SrCu$_2$O$_3$ (Cmmm, orthorhombic), Se-for-O substitution (6-fold site), 1/18 substitution; optPBE-vdW; mean density of states in a window of roughly ±0.4 eV centred on E$_F$ 0.312 states/eV per atom
monoclinic RhBi$_2$; r2SCAN+SOC; mean density of states in a window of roughly ±0.4 eV centred on E$_F$ 0.337 states/eV per atom
Sr$_2$AuAg$_3$Al$_4$ (P$\bar{4}$m2, tetragonal), neutral Ag antisite on the Al site (site 2 of 3), periodic cell with 30 atoms; HSE06; mean density of states in a window of roughly ±0.4 eV centred on E$_F$ 0.413 states/eV per atom
Pt$_3$Ag$_4$ (R3, rhombohedral), Mg-for-Ag substitution (site 1 of 2), 1/16 substitution; r2SCAN; mean density of states in a window of roughly ±0.4 eV centred on E$_F$ 0.538 states/eV per atom
USeTe (Pnma); LDA; mean density of states in a window of roughly ±0.4 eV centred on E$_F$ 2.224 states/eV per atom; spin polarization ratio near the Fermi energy 91.03 %; maximum local spin moment 1.897 μ_B
TaFePd$_{14}$ (P4/mmm, tetragonal), Pt-for-Pd substitution (site 4 of 5), 1/28 substitution; r2SCAN; mean density of states in a window of roughly ±0.4 eV centred on E$_F$ 0.888 states/eV per atom; spin polarization ratio near the Fermi energy -14.39 %; net μ$_{spin}$ per cell 9.481 μ_B; maximum local spin moment 3.603 μ_B
TiNbWRu (Pmmm), neutral Ru-on-W antisite, 32-atom cell; LDA; mean density of states in a window of roughly ±0.4 eV centred on E$_F$ 0.576 states/eV per atom
In$_3$Ga$_2$PSb$_4$ (R3m, rhombohedral), Ge-for-Sb substitution (site 2 of 4), 1/16 substitution; HSE06; mean density of states in a window of roughly ±0.4 eV centred on E$_F$ 0.116 states/eV per atom
MnP-type PdSi, Pt-for-Pd substitution, 1/16 substitution; PBEsol; mean density of states in a window of roughly ±0.4 eV centred on E$_F$ 0.273 states/eV per atom
Cs2IrF6 (Fm-3m), neutral Cs vacancy, 36-atom cell; r2SCAN+D3(BJ); mean density of states in a window of roughly ±0.4 eV centred on E$_F$ 0.404 states/eV per atom; spin polarization ratio near the Fermi energy -71.27 %; net μ$_{spin}$ per cell 5 μ_B; maximum local spin moment 0.717 μ_B
Se (Pm$\bar{3}$m, cubic); r2SCAN+SOC; mean density of states in a window of roughly ±0.4 eV centred on E$_F$ 0.494 states/eV per atom
Cr2Se3 (P-31c), Ni substituting for Cr (site 2 of 3), 1 in 16; PBEsol (remark: doubtful); mean density of states in a window of roughly ±0.4 eV centred on E$_F$ 0.444 states/eV per atom; net μ$_{spin}$ per cell 42.14 μ_B; maximum local spin moment 2.937 μ_B
Sn$_3$S$_4$Te$_2$ (C2/m, monoclinic); optB88-vdW; mean density of states in a window of roughly ±0.4 eV centred on E$_F$ 0.228 states/eV per atom
Mg$_4$CuO$_5$ (I4/mmm, tetragonal), Au-for-Cu substitution, 1/5 substitution; r2SCAN+D3(BJ); mean density of states in a window of roughly ±0.4 eV centred on E$_F$ 0.125 states/eV per atom; spin polarization ratio near the Fermi energy -11.48 %; net μ$_{spin}$ per cell 3.229 μ_B; maximum local spin moment 0.542 μ_B
HfWO$_4$ (I4$_1$md, tetragonal); r2SCAN; mean density of states in a window of roughly ±0.4 eV centred on E$_F$ 0.357 states/eV per atom
LaCu$_4$AsP$_2$ (P4/nmm, tetragonal), neutral La-site vacancy, periodic cell with 32 atoms; r2SCAN; mean density of states in a window of roughly ±0.4 eV centred on E$_F$ 0.277 states/eV per atom